the gas-phase insertion RuOF4 + SiCl2 → RuO(SiCl2F)F3
functional: ωB97X-D3(BJ)
remark: a species has a lower, rearranged form
Ru-F distance (broken bond, in the product): 3.26 Å
Ru-F Mayer bond order (broken bond, in the product): 0.00
Ru-Si distance (new bond in the product): 2.40 Å
Ru-Si Mayer bond order (new bond in the product): 0.81
Si-F distance (new bond in the product): 1.57 Å
Si-F Mayer bond order (new bond in the product): 1.22

N on O's site with added H near the interface of amorphous SiO2 on amorphous InGaZnO4, 1.1 Å into the amorphous InGaZnO4 from interface 2
functional: TASK
remark: one site in one model; one charge is only metastable; the glass itself may hold the carrier; the passivant doesn't stay bonded at the defect; includes a wider rearrangement of the stack; an unsure charge correction; the same calculation in HSE06 missed its lab check
transition level above valence band of amorphous InGaZnO4 (+2/+1): -0.32 eV

HZO (Pc, #7), La substituting for Hf next to a H interstitial, polar orthorhombic phase, Hf and Zr in alternate (001) planes, charge 0, atom: Zr with 7 O at 2.03 to 2.32 Å, 3.8 Å from the defect
functional: HSE06 ΔSCF on r2SCAN geometries
remark: such values missed their lab check, which had only other elements
core-level Zr 3d binding-energy shift (relative to the perfect crystal): -0.17 eV

breaking of the In-Sb bond in a cluster model of InSb, InCl2(H2O)-SbH2, on reaction with HBr in the aqueous phase, pathway with the new ligand coordinating to the metal first, 3 additional explicit waters, preformed etchant complex at 1 mol/L
functional: ωB97M-V/SMD//B3LYP-D4
remark: this method missed its lab check; includes the metal's uptake of water; the metal may hold too few waters
Gibbs energy of the third transition state relative to the separated reactants (In-Sb breaks, 25 °C): 16.9 kJ/mol